Crystal	Symmetry	Case	Functional	Remark	Result
tetragonal MoFeS4Cl	P4/nmm	-	r²SCAN+rVV10	-	net magnetic moment 0.00 μB per atom
tetragonal Sr2Ca2AsBiO	I4mm	under biaxial strain of -1.5% in the (110) plane	DFT (r2SCAN)	-	lattice constant a 4.703 Å; lattice constant c 16.60 Å; density 5.025 g/cm³; mean distance to the nearest neighbour 2.735 Å; shortest distance from Sr to its first shell of neighbours 2.555 Å; longest distance from Sr to its first shell of neighbours 3.430 Å
Ba2CaRu3O9	R-3m	-	DFT-PBEsol	-	formation energy -1.88 eV per atom
Al2Se5	C2/m	-	rVV10	-	formation energy -0.57 eV per atom
CsClF6	R-3	-	MVS	doubtful	mean electron effective mass 3.41 electron masses
monoclinic CuAsSe4	C2/m	applied [100]–[010] shear of +5.4%	DFT (r2SCAN)	-	density of states within about 0.2 eV of the Fermi level 0.502 states/eV per atom
Zr6WPd	I4/mmm	-	DFT-PBEsol	-	lowest optical phonon at the zone centre (negative if imaginary) 99.29 cm⁻¹
cubic ZnAg2Sc	Fm-3m	-	DFT-PBEsol	-	density of states within about 0.2 eV of the Fermi level 0.611 states/eV per atom; mean Fermi velocity 5.261 10⁵ m/s; shear modulus (Hill average) 23.84 GPa; Young's modulus (Hill average) 66.37 GPa; elastic constant C11 113.6 GPa; elastic constant C12 96.92 GPa